Computed values

1. α-cristobalite SiO2, +4.5% shear strain between [001] and [110]: HSE06 hybrid DFT theoretical band gap 7.34 eV; vs experimental value: unstrained SiO2 (quartz, P3121): band gap 9.0 eV (approximate)